Simulation summary

Ba2Mg2As2S (R-3m)
functional: r2SCAN+rVV10
modulus of rigidity (G): 34 GPa
Young modulus: 82 GPa